Simulation summary

Ta (Im-3m), B trapped at a vacancy, B next to 9 Ta, including the vacancy's formation, B taken from B2H6 with release of H2 by DFT (r2SCAN) (remark: not checked against measurements) -> solution energy (without zero-point energy) 1.96 eV, solution energy (with zero-point energy) 1.56 eV
Sc-Al compound ScAl (Pm-3m), Cr_Al defect by PBEsol on r2SCAN geometries (remark: not checked against measurements) -> solution energy (against bulk Cr and bulk Al) 1.31 eV
Ni-Al compound Ni2Al3 (P-3m1), P_i defect, P at its most stable position, relative to P2 gas by r2SCAN+rVV10 on rescaled r2SCAN geometries (remark: not checked against measurements) -> solution energy (without zero-point energy) -0.34 eV, solution energy (with zero-point energy from r2SCAN) -0.31 eV
Sn interstitial in a-Zr41Si11N48, atom relaxed after insertion at the largest voids, unweighted mean over sites by RPBE on r2SCAN geometries (remark: not checked against measurements; a learned potential made the glass) -> solution energy (against bulk Sn) 1.37 eV
Ta_i in CDO (SiCOH), CH3/Si = 2/3, net charge 0, mean of per-cell minimum-energy sites by DD-PBE0 on r2SCAN geometries (remark: not checked against measurements; the glass is a bond-switching model) -> solution energy (against a free Ta atom) -3.16 eV
MoC (molybdenum monocarbide) (P-6m2), Sn_Mo defect, rich limits from the elemental reference phases or the onset of spontaneous vacancy formation, neglecting secondary compound phases by RPBE on r2SCAN geometries (remark: not checked against measurements) -> solution energy (Mo-rich, Sn from bulk Sn) 5.28 eV, solution energy (C-rich, Sn from bulk Sn) 4.91 eV
an extra Pt atom in amorphous Ta2N, relaxed from the largest voids, mean over sites by DFT (r2SCAN) (remark: not checked against measurements; a learned potential made the glass; an estimate, as the glass settled further at some sites) -> solution energy (against bulk Pt) -0.84 eV
amorphous ZrSiO4, one Kr atom, at one cell's lowest site, centred 1.82 Å from the nearest atom of the undisturbed glass, closest contact Kr to O 2.80 Å by rev-vdW-DF2 on r2SCAN+rVV10 geometries (remark: not checked against measurements; a learned potential made the glass; bonds of the glass change) -> solution energy (from the free gas, negative if bound) 0.60 eV
Zr2Al2O7 with an amorphous structure, one Ne atom, guest in the most stable position of one cell, its centre 2.26 Å from the nearest atom of the empty glass, nearest guest–host pair Ne–O at 2.45 Å by r2SCAN+rVV10 (remark: not checked against measurements; a learned potential made the glass) -> solution energy (from the free gas, negative if bound) 0.27 eV, zero-point correction to the solution energy 0.03 eV
MoN (molybdenum mononitride) (Pnma), Pd_i defect by PBEsol on r2SCAN geometries (remark: not checked against measurements; the perfect host can distort, which makes this less sure; it pushes an atom of N off its site) -> solution energy (against bulk Pd) 7.66 eV
HfN (hafnium mononitride) (Fm-3m), Ge_N defect by DFT (r2SCAN) (remark: not checked against measurements) -> solution energy (against bulk Ge and N2) 6.34 eV
titanium aluminum nitride Ti2AlN (P63/mmc), Ge_Ti defect by optB86b-vdW on r2SCAN geometries (remark: not checked against measurements) -> solution energy (against bulk Ge and bulk Ti) 3.58 eV
TaN (tantalum mononitride) (P-6m2), Au_Ta defect by PBEsol on r2SCAN geometries (remark: not checked against measurements) -> solution energy (against bulk Au and bulk Ta) 5.56 eV
V interstitial in a-Ru72B28, atom relaxed after insertion at the largest voids, unweighted mean over sites by PBEsol on r2SCAN geometries (remark: not checked against measurements; a learned potential made the glass) -> solution energy (against bulk V) -0.53 eV, solution energy at the easiest hop's saddle (against bulk V) 1.25 eV
RuTi (Pm-3m), Zn on Ru's site by RPBE on r2SCAN geometries (remark: not checked against measurements) -> solution energy (against bulk Zn and bulk Ru) 1.36 eV
Ni interstitial in a-GeO2, net charge 0, mean of per-cell minimum-energy sites by r2SCAN+rVV10 on r2SCAN geometries (remark: not checked against measurements; a learned potential made the glass) -> solution energy (against bulk Ni) 0.76 eV, solution energy (against a free Ni atom) -4.09 eV
NiSi2 (nickel disilicide) (Fm-3m), Fe_Ni defect, rich limits from the elemental reference phases or the onset of spontaneous vacancy formation, neglecting secondary compound phases by DFT (r2SCAN) (remark: not checked against measurements) -> solution energy (Ni-rich, Fe from bulk Fe) -1.16 eV, solution energy (Si-rich, Fe from bulk Fe) -1.50 eV
HfAl2O5 with an amorphous structure, one Ne atom, guest in the most stable position of one cell, its centre 2.43 Å from the nearest atom of the empty glass, nearest guest–host pair Ne–O at 2.54 Å by rev-vdW-DF2 on r2SCAN+rVV10 geometries (remark: not checked against measurements; a learned potential made the glass) -> solution energy (from the free gas, negative if bound) 0.37 eV
lead interstitial in hydrogenated silicon nitride glass (SiN:H), 20 at.% hydrogen, net charge 0, mean of per-cell minimum-energy sites by r2SCAN+rVV10 on r2SCAN geometries (remark: not checked against measurements; the glass is a bond-switching model; the guest binds to a flaw of the glass in some cells) -> solution energy (against bulk Pb) 1.26 eV, solution energy (against a free Pb atom) -1.84 eV
PtAl2 (platinum dialuminide) (Fm-3m), Sb_Al defect by RPBE on r2SCAN geometries (remark: not checked against measurements) -> solution energy (against bulk Sb and bulk Al) 1.00 eV
an extra Ga atom in amorphous HfO2, charge +1, Fermi level at mid-gap, mean over cells' lowest sites by DD-PBE0 on r2SCAN geometries (remark: not checked against measurements; a learned potential made the glass; the glass settled further in some cells) -> solution energy (against a free Ga atom) -1.82 eV
an extra Ga atom in amorphous SiO2 with one OH group to six Si, charge +1, Fermi level at mid-gap, mean over cells' lowest sites by r2SCAN+rVV10 on r2SCAN geometries (remark: not checked against measurements; the glass is a bond-switching model) -> solution energy (against bulk Ga) 0.44 eV, solution energy (against a free Ga atom) -2.59 eV
TaSi2 (tantalum disilicide) (P6222), P_i defect, ground-state configuration, P adjacent to 4 Si and 4 Ta, P2 gas as the P reservoir by DFT (r2SCAN) (remark: not checked against measurements) -> solution energy (without zero-point energy) 3.15 eV, solution energy (with zero-point energy) 3.19 eV
TaC (tantalum monocarbide) (Fm-3m), In_i defect by PBEsol on r2SCAN geometries (remark: not checked against measurements; it pushes an atom of C off its site) -> solution energy (against bulk In) 12.59 eV